Simulation summary

At the GGA-PBEsol level, BiH3Mg3 in Pm-3m shows a calculated smallest valence-to-conduction band gap at the same k-point of 1.403 eV. At the HSE level, AuBr6Na2Y in Fm-3m shows a calculated smallest valence-to-conduction band gap at the same k-point of 3.471 eV. Experiment gives NaCl (Fm-3m) a band gap of 8.8 eV (cubic). According to PBE0, rock-salt sodium chloride has a calculated smallest valence-to-conduction band gap at the same k-point of 7.085 eV. At the r²SCAN level, Fe6Se5Te in R3 (at a pressure of 8 GPa) shows a calculated smallest valence-to-conduction band gap at the same k-point of 0.626 eV.